DFT results

rev-vdW-DF2 gives AlH3(N(CH3)3) adsorbed on the Al/Rh-terminated (110) surface of RhAl, precovered with 3.0 PF3/nm² (in-plane cell area 1.01 nm²) a shortest bond from adsorbate Al to surface Rh of 2.43 Å, a shortest bond from adsorbate Al to surface Al of 2.61 Å, a shortest bond from adsorbate H to surface Al of 1.93 Å, a shortest bond from adsorbate H to surface Rh of 1.66 Å, a Al-N bond length within the adsorbate of 2.00 Å and a C-N bond length within the adsorbate of 1.49 Å.